r2SCAN+U predicts that lyonsite-type Li2Ni2Mo3O12 has a bulk modulus B of 69 GPa. r²SCAN predicts that NaRh4Si3 in P4/mmm has a bulk modulus B of 140 GPa. r²SCAN predicts that MnTi2O5 in C2/c has a bulk modulus B of 174 GPa. r²SCAN gives CsSc3HfS6 in P21/m a bulk modulus B of 44 GPa.